Simulation summary

formula & space group & case & functional & remark & result & experiment \\
\hline
Sc3PtGa2Al3 & P-62m & Mn substituting for Sc, 1 in 9 & HISS & - & density of states within about 0.4 eV of the Fermi level 0.166 states/eV per atom; spin polarisation near the Fermi level 9.18 %; net spin moment of the cell 4.772 μB; largest spin moment on one atom 4.555 μB & - \\
Hg$_4$SSe$_3$ & #31 & arsenic substituting for selenium (site 1 of 2), 1 in 12 & vdW-DF2 & doubtful: it includes the strain energy of another functional's geometry & substitution energy 1.32 eV & - \\
MgCdTe$_2$ & #12 & neutral cadmium on the tellurium site (next to 4 Cd and 2 Mg), 48-atom cell & HSE06 hybrid DFT & - & density of states within about 0.4 eV of the Fermi level 0.095 states/eV per atom & - \\
Au$_2$Cu$_3$ & #139 & (1 1 0) surface, 8.6 Å film & AM05 & doubtful: it includes the strain energy of another functional's geometry & surface energy 1.50 J/m² & Cu0.6Au0.4 (alloy): mean surface energy 0.93 J/m² (1123 K) \\
CaRhCoP$_2$ & #119 & - & DFT (PBEsol) & - & density of states within about 0.2 eV of the Fermi level 0.627 states/eV per atom; spin polarisation near the Fermi level 12.01 %; shear modulus (Hill average) 79.42 GPa; Young's modulus (Hill average) 197.9 GPa; elastic constant C11 228.6 GPa; elastic constant C12 65.68 GPa & - \\
Nb6O & C2/m & neutral Nb vacancy (site 1 of 2), 28-atom cell, Nb-rich & HSE06 hybrid DFT & doubtful: it includes the strain energy of another functional's geometry & defect formation energy 3.76 eV & - \\
Rb2LiTiCl6 & P-3m1 & neutral Rb vacancy, 30-atom cell & r2SCAN meta-GGA & - & net spin moment of the cell 2 μB; largest spin moment on one atom 0.594 μB & - \\
BaLaAl$_2$Ge$_2$ & #164 & (11-20) surface, 4.3 Å film & DFT (PBEsol) & - & work function 3.51 eV & - \\
SrAgBiSe$_3$ & #11 & neutral bismuth-site vacancy, 24-atom cell, from the pure elements & r2SCAN meta-GGA & - & defect formation energy 3.33 eV & - \\
La$_3$AgO$_6$ & #10 & - & HSEsol & - & theoretical band gap 2.51 eV & - \\
Cs$_5$AuBr$_4$ & #139 & - & HSE12 & - & mean electron mass 0.49 electron masses & - \\
RuCo2CuAl4 & P4/mmm & - & optB88-vdW & - & density of states within about 0.4 eV of the Fermi level 0.354 states/eV per atom & - \\
Sc$_2$Se$_3$ & #163 & neutral scandium-site vacancy (site 2 of 3), 40-atom cell, Se-rich & AM05 & doubtful: it includes the strain energy of another functional's geometry & defect formation energy 2.04 eV & - \\
ZrTa2Ru4Ga & C2/m & - & DFT (PBEsol) & - & density of states within about 0.4 eV of the Fermi level 0.585 states/eV per atom; energy of mixing from Zr3Ru4Ga and Ta3Ru4Ga in the R-3m structure -13.60 meV/atom & - \\
Nb$_3$WMo$_4$ & #123 & vanadium substituting for tungsten, 1 in 4 & HSE06 hybrid DFT & - & density of states within about 0.4 eV of the Fermi level 0.494 states/eV per atom & - \\
Ni$_3$Cu$_4$ & #139 & neutral nickel-site vacancy (next to 8 Cu and 4 Ni), 35-atom cell & r2SCAN meta-GGA & - & mean outward shift of the defect site's first shell of neighbours -0.021 Å; largest shift of a host atom 0.038 Å & - \\
Hf$_4$TaNb$_3$N$_4$ & #107 & - & SG4 & - & density of states within about 0.4 eV of the Fermi level 0.480 states/eV per atom; energy of mixing from HfNbN and HfTaN in the P4/nmm structure -0.170 meV/atom & - \\
HfPdCuSi$_2$ & #119 & - & HSE06 hybrid DFT & doubtful: it includes the strain energy of another functional's geometry & energy of formation -0.67 eV per atom & - \\
GeSi$_7$C$_7$Sn & #8 & neutral tin on the silicon site (site 2 of 7), 48-atom cell & rMS-RPBEl & - & density of states within about 0.4 eV of the Fermi level 0.073 states/eV per atom & - \\
TaWMo2Ge4Si4 & Imm2 & - & BLYP & doubtful: it includes the strain energy of another functional's geometry & energy of mixing from WMoGe2Si2 and TaMoGe2Si2 in the Amm2 structure 2.051 meV/atom & - \\
hexagonal-diamond Ge & P63/mmc & Ni substituting for Ge, 1 in 48 & sX-LDA & - & largest spin moment on one atom 1.341 μB & - \\
Ba2SiS4 & P21/m & Ga substituting for Si, 1 in 4 & DFT (PBEsol) & doubtful & net spin moment of the cell 0.182 μB; largest spin moment on one atom 0.024 μB & - \\
FeMnAl$_2$ & #123 & neutral iron on the manganese site, 32-atom cell & DFT (PBEsol) & - & density of states within about 0.4 eV of the Fermi level 0.920 states/eV per atom; spin polarisation near the Fermi level -45.24 %; net spin moment of the cell 18.75 μB; largest spin moment on one atom 2.228 μB & - \\
In$_6$AlP$_6$As & #1 & selenium substituting for phosphorus (site 4 of 6), 1 in 12 & DFT-LDA & doubtful: it includes the strain energy of another functional's geometry & substitution energy 0.24 eV & - \\
Ru$_3$Rh & #194 & - & vdW-DF2 & - & density of states within about 0.4 eV of the Fermi level 0.963 states/eV per atom & - \\
Ni$_9$CuSi$_2$ & #123 & neutral nickel-site vacancy (site 4 of 4), 48-atom cell & DFT (PBEsol) & - & density of states within about 0.4 eV of the Fermi level 1.076 states/eV per atom; spin polarisation near the Fermi level -19.47 %; net spin moment of the cell 6.898 μB; largest spin moment on one atom 0.368 μB & - \\
CeCoSb2 & P4/nmm & (100) surface, 6.5 Å film & DFT (PBEsol) & - & density of states within about 0.2 eV of the Fermi level 1.910 states/eV per atom; spin polarisation near the Fermi level 47.19 %; largest spin moment on one atom 0.559 μB & - \\
MgCu$_2$P$_2$O$_8$ & #1 & neutral phosphorus self-interstitial, 26-atom cell, from the pure elements & r2SCAN meta-GGA & - & defect formation energy 2.81 eV & - \\
ilmenite-type ZnSnO$_3$ & - & chromium substituting for tin, 1 in 8 & DFT (PBEsol) & - & net spin moment of the cell 2 μB; largest spin moment on one atom 1.690 μB & - \\
Pt3NiAl5 & P3m1 & neutral Ni interstitial, 36-atom cell & r2SCAN meta-GGA & - & largest shift of a host atom 0.088 Å & - \\
Ca3PtAl3Sn2 & P-62m & (10-10) surface, 18.8 Å film & DFT-LDA & - & density of states within about 0.2 eV of the Fermi level 0.490 states/eV per atom & - \\
Nb$_5$In & #123 & (1 1 0) surface, 9.6 Å film & optB88-vdW & - & work function 4.77 eV & - \\